Simulation summary

* CsZn4As3 (P4/mmm), Rb substituting for Cs, 1 in 4: PET-MAD-S 1.6+D3(BJ) (machine-learned potential) substitution energy E_sub 0.13 eV